DFT results

[ωB97M-V/SMD//B3LYP-D4 with no outer waters] aqueous-phase [Y(HSO4)(H2O)8]2+, tricapped trigonal prismatic, singlet, ligand bound by 1 sulfuryl O, protonated at sulfuryl O; ligand, in any protonation state: sulfate: Wiberg bond index between Y and the ligand's sulphuryl O = 0.31, min. Y–O(aqua) Wiberg bond order (WBO) = 0.24, highest WBI among the Y–H2O bonds = 0.33